Computed values

| formula | symmetry | case | theory | remark | result |
|---|---|---|---|---|---|
| rhombohedral Ba2N(10-11) surface | #166 | 16.8 Å film | r2SCAN+D3(BJ) | - | average DOS within approximately ±0.2 eV of the Fermi level 0.480 states/eV per atom |
| BaPt2Zn2 | I4/mmm | - | r2SCAN+SOC | - | average DOS within approximately ±0.2 eV of the Fermi level 0.375 states/eV per atom |
| rhombohedral Ti3WRu4(11-20) surface | #166 | 10.8 Å film | HSE12s | - | average DOS within approximately ±0.2 eV of the Fermi level 0.420 states/eV per atom |
| tetragonal SrRuPF(100) surface | #129 | 10.0 Å film | r2SCAN+SOC | - | average DOS within approximately ±0.2 eV of the Fermi level 0.243 states/eV per atom |
| Ba2CaFeO6 | Fm-3m | (110) surface, 8.7 Å film | DFT-LDA | - | average DOS within approximately ±0.2 eV of the Fermi level 0.567 states/eV per atom; spin polarisation of the electronic states near the Fermi level -48.17 %; highest spin magnetic moment among all atomic sites 2.226 μ_B |
| tetragonal Ca3Mg4La(110) surface | #123 | 5.5 Å film | r2SCAN+SOC | doubtful | average DOS within approximately ±0.2 eV of the Fermi level 0.830 states/eV per atom |
| monoclinic Rb2TcBr2I4 | #12 | - | MS-B86bl | - | average DOS within approximately ±0.2 eV of the Fermi level 1.371 states/eV per atom |
| monoclinic TaNb4Se2S2(001) surface | #12 | 20.8 Å film | HSE | - | average DOS within approximately ±0.2 eV of the Fermi level 0.337 states/eV per atom |
| trigonal NiCu2Zn3(10-10) surface | #164 | 7.1 Å film | HSE | - | average DOS within approximately ±0.2 eV of the Fermi level 0.287 states/eV per atom |
| tetragonal ScTi2Ru3(101) surface | #123 | 11.7 Å film | r2SCAN+SOC | - | average DOS within approximately ±0.2 eV of the Fermi level 0.416 states/eV per atom |
| BaCuSn2 | Cmcm | (001) surface, 6.9 Å film | vdW-DF-C09 | - | average DOS within approximately ±0.2 eV of the Fermi level 0.814 states/eV per atom |
| hexagonal Co2Pd(10-10) surface | #189 | 15.5 Å film | optPBE-vdW | - | average DOS within approximately ±0.2 eV of the Fermi level 1.047 states/eV per atom; spin polarisation of the electronic states near the Fermi level -72.13 %; highest spin magnetic moment among all atomic sites 1.931 μ_B |
| tetragonal SrZn2Ge2(100) surface | #129 | 6.5 Å film | rev-vdW-DF2 | doubtful | average DOS within approximately ±0.2 eV of the Fermi level 0.433 states/eV per atom |
| Co8Cu | I4/mmm | - | HSE | - | average DOS within approximately ±0.2 eV of the Fermi level 0.353 states/eV per atom; spin polarisation of the electronic states near the Fermi level -43.63 %; highest spin magnetic moment among all atomic sites 2.005 μ_B |
| tetragonal VMo4Ge3(101) surface | #140 | 4.3 Å film | HSE | - | average DOS within approximately ±0.2 eV of the Fermi level 0.356 states/eV per atom |
| cubic NiAl12(001) surface | #204 | 3.7 Å film | MGGAC | - | average DOS within approximately ±0.2 eV of the Fermi level 0.332 states/eV per atom |
| tetragonal FeCo4Al3(110) surface | #123 | 8.0 Å film | r²SCAN | - | average DOS within approximately ±0.2 eV of the Fermi level 0.406 states/eV per atom; spin polarisation of the electronic states near the Fermi level -10.50 %; highest spin magnetic moment among all atomic sites 3.105 μ_B |
| hexagonal Sc4GaC2Sb(11-20) surface | #187 | 5.0 Å film | DFT-LDA | - | average DOS within approximately ±0.2 eV of the Fermi level 0.411 states/eV per atom |
| cubic PtGe2(311) surface | #225 | 9.0 Å film | GGA-PBEsol | - | average DOS within approximately ±0.2 eV of the Fermi level 0.400 states/eV per atom |
| tetragonal RbMnSe2(100) surface | #119 | 7.9 Å film | vdW-DF-cx | - | average DOS within approximately ±0.2 eV of the Fermi level 0.482 states/eV per atom; spin polarisation of the electronic states near the Fermi level 92.50 %; highest spin magnetic moment among all atomic sites 3.872 μ_B |
| hexagonal Y3IrPd2Al3(10-10) surface | #189 | 18.1 Å film | DFT-LDA | - | average DOS within approximately ±0.2 eV of the Fermi level 0.644 states/eV per atom |
| Sn3BiTe4 | R-3m | (10-10) surface, 5.3 Å film | DFT-LDA | - | average DOS within approximately ±0.2 eV of the Fermi level 0.275 states/eV per atom |
| tetragonal Pd4NiAl5(110) surface | #123 | 8.5 Å film | r²SCAN | - | average DOS within approximately ±0.2 eV of the Fermi level 0.406 states/eV per atom |
| SrAg4 | I4/mmm | (100) surface, 4.3 Å film | r2SCAN+SOC | doubtful | average DOS within approximately ±0.2 eV of the Fermi level 0.159 states/eV per atom |
| trigonal Y2ZrN3(10-10) surface | #164 | 11.6 Å film | GGA-PBEsol | - | average DOS within approximately ±0.2 eV of the Fermi level 0.291 states/eV per atom |
| rhombohedral K4PdAs2(0001) surface | #166 | 9.2 Å film | HSE | - | average DOS within approximately ±0.2 eV of the Fermi level 0.434 states/eV per atom |
| Zr2PdNi2 | - | film, in (100) orientation,, about 10 Å thick (on the ordered crystal's own axes), with Fe for the outermost Ni | r²SCAN | - | average DOS within approximately ±0.2 eV of the Fermi level 0.732 states/eV per atom; spin polarisation of the electronic states near the Fermi level -15.09 %; highest spin magnetic moment among all atomic sites 3.111 μ_B |
| tetragonal Mg3La4Y(110) surface | #123 | 5.4 Å film | GGA-PBEsol | doubtful | average DOS within approximately ±0.2 eV of the Fermi level 1.329 states/eV per atom |
| V3Cr2Ru | P4/mmm | (110) surface, 4.1 Å film | GGA-PBEsol | - | average DOS within approximately ±0.2 eV of the Fermi level 1.579 states/eV per atom |
| cubic Y3Fe4Ga4(001) surface | #217 | 7.3 Å film | GGA-PBEsol | - | average DOS within approximately ±0.2 eV of the Fermi level 1.004 states/eV per atom; spin polarisation of the electronic states near the Fermi level -12.84 %; highest spin magnetic moment among all atomic sites 1.829 μ_B |
| hexagonal Ti3Ni3GeSi2(10-10) surface | #189 | 15.8 Å film | HSEsol | - | average DOS within approximately ±0.2 eV of the Fermi level 0.348 states/eV per atom |
| HfPdCuSi2 | I-4m2 | (100) surface, 7.5 Å film | HSE12s | - | average DOS within approximately ±0.2 eV of the Fermi level 0.272 states/eV per atom |